formula, symmetry, functional, remark, result
C₃₄H₂₆, "P1̄, no. 2", r2SCAN+rVV10 shifted to the HSE06 gap, -, refractive index n (λ → ∞) 2.00; ε_inf 4.00; real refractive index (589 nm) 2.27; Δn (long-wavelength limit) 0.661; optical birefringence at 589 nm 1.185; direct absorption onset at α = 1 μm⁻¹ 2.57 eV
VCoAl₅, "P4/mmm, no. 123", r2SCAN meta-GGA, -, d ln μ/d ln V of the magnetic moment μ 2.25; bulk modulus 117 GPa
K₃CaCe₂S₆, "C2/m, no. 12", r2SCAN+rVV10, -, DOS at EF 0.89 per eV per atom
famatinite (Cu₃SbS₄), -, r2SCAN meta-GGA, -, "lightness (L*) 58; redness (a*) 5; CIELAB b* (+ yellow, − blue) -5; CIE 1976 a,b chroma 7"
Mg₅Ni₆Sn, "Cmmm, no. 65", r2SCAN meta-GGA, -, number of electrons in occupied 3d states per Ni atom 9.1; mean energy of the filled nickel 3d states measured from the Fermi level -1.82 eV; number of electrons in occupied 5s states per Sn atom 1.5; mean energy of the filled tin 5s states measured from the Fermi level -8.53 eV; number of electrons in occupied 5p states per Sn atom 3.6; mean energy of the filled tin 5p states measured from the Fermi level -4.04 eV
Rb₂ThPuS₄, "P2/m, no. 10", r2SCAN+rVV10, -, average Bader volume of Rb 27.7 Å³; average Bader volume of Th 21.8 Å³; average Bader volume of Pu 22.2 Å³; average Bader volume of S 32.5 Å³
FeRhAs₆, "C2/m, no. 12", r2SCAN meta-GGA, -, modulus of rigidity (G) 81.3 GPa; tensile modulus 197 GPa; negative ratio of transverse to axial strain 0.21; density ρ 6.81 g cm⁻³; bulk modulus 115 GPa; universal anisotropy index A^U 0.03
SrHfVO₅, "C2/c, no. 15", r2SCAN+U, elastically unstable, C11 149 GPa; C12 67.4 GPa; C13 55.7 GPa; C22 277 GPa; C23 82.4 GPa; C33 194 GPa
HfTiZnC, R3m, r2SCAN meta-GGA, -, "ωp 3.77 eV; root-mean-square Fermi velocity 3.90 ×10⁵ m/s; ρ0 × λ 15.2 ×10⁻¹⁶ Ω m²; ħω_p,min 3.05 eV; highest plasma frequency ωp in any direction 4.08 eV; resistivity scaling figure of merit ρλ for the best axis 12.9 ×10⁻¹⁶ Ω m²"
La3NiAlS7, P63, r2SCAN meta-GGA, -, Vzz at the La nucleus -10.6 ×10²¹ V/m²; electric field gradient asymmetry η at the lanthanum nucleus 0.99; absolute value of eQV_zz/h at the lanthanum nucleus 52.6 MHz; highest nuclear quadrupole resonance frequency of lanthanum 10.1 MHz; Vzz at the Ni nucleus 1.20 ×10²¹ V/m²; electric field gradient asymmetry η at the nickel nucleus 0.00
Tl₃NpSe₃, "P2₁/m, no. 11", r2SCAN+rVV10, -, Np–Se nearest-neighbor distance 2.90 Å; Tl–Se nearest-neighbor distance 3.01 Å
ordered Na₂Se₀.₅S₀.₅, "P4/mmm, no. 123", r2SCAN meta-GGA, -, average Na Bader charge 0.83 e; average Se Bader charge -1.65 e; average S Bader charge -1.67 e
V₄O₃F₉, "C2, no. 5", HSE06 hybrid DFT, -, calculated bandgap energy 2.00 eV
LuYV₂O₈, "I4̄m2, no. 119", r2SCAN meta-GGA, -, heat of formation -3.27 eV per atom
MnSbS₂Br, "C2/m, no. 12", r2SCAN+rVV10 shifted to the HSE06 gap, -, "index of refraction at 589 nm for light polarized 29° from the c-axis 2.81; refractive index at 589 nm for light polarized at 31° to a 3.22; RI (λ = 589 nm, close to the ac-plane normal) 3.27"
NiCo2O4, P4122, HSE06 hybrid DFT, -, calculated Eg (one spin channel) 3.51 eV
Au₈Al, "I4/mmm, no. 139", r2SCAN meta-GGA, -, mean atomic volume 17.2 A^3/atom
NaErMgCl₆, "P3̄1c, no. 163", r2SCAN+rVV10, -, heat of formation -2.43 eV per atom
CuNbS₃, "Pnma, no. 62", r2SCAN shifted to the HSE06 gap, -, calculated excess of the optical onset over the energy gap 0.03 eV; direct absorption onset at α = 10 μm⁻¹ 1.27 eV; direct contribution to the absorption coefficient at 589 nm 18 per μm; ideal solar cell efficiency for a 0.5 μm thick absorber with direct absorption only 30.5 %
C7H4Ag2O6S, C2/c, r2SCAN+rVV10 shifted to the HSE06 gap, -, refractive index n (λ → ∞) 1.88; ε_inf 3.55; real refractive index (589 nm) 1.93; Δn (long-wavelength limit) 0.192; optical birefringence at 589 nm 0.222; Abbe number Vd 24
Ba₄SiAt₄, "C2/m, no. 12", r2SCAN+rVV10, -, Ba–Si nearest-neighbor distance 3.21 Å; Ba–At nearest-neighbor distance 3.59 Å
Y8SnBi5, I-4, r2SCAN+rVV10, -, Y–Sn nearest-neighbor distance 3.08 Å; Y–Bi nearest-neighbor distance 3.13 Å
Rb₅TaTl₂As₄, "Pnma, no. 62", r2SCAN+rVV10 shifted to the HSE06 gap, -, refractive index n (λ → ∞) 2.65; ε_inf 7.04; real refractive index (589 nm) 3.46; Δn (long-wavelength limit) 0.144; optical birefringence at 589 nm 0.573; direct absorption onset at α = 1 μm⁻¹ 2.14 eV
Rh₉Ir₂Pt, "P4/mmm, no. 123", r2SCAN meta-GGA, -, average Rh Bader charge 0.07 e; average Ir Bader charge -0.16 e; average Pt Bader charge -0.34 e